Simulation summary

We ran DFT-LDA on bismuth orthotantalate (BiTaO<sub>4</sub>) (Pnna, #52) and found that its formation energy per atom is -2.53 eV/atom.